* RaZnPH (P3m1): r2SCAN meta-GGA energy separation ΔE to the next valence band 0.00 eV